1. tetragonal CuAlS2(101)/tetragonal ZnGeP2(101) heterostructure, fit 2: r2SCAN+rVV10 with HSE06 band edges (remark: this method missed its lab check) conduction offset (film less substrate) 0.43 eV
2. Ba3PS (P21/m, monoclinic): r2SCAN+rVV10 energy of formation -1.55 eV/atom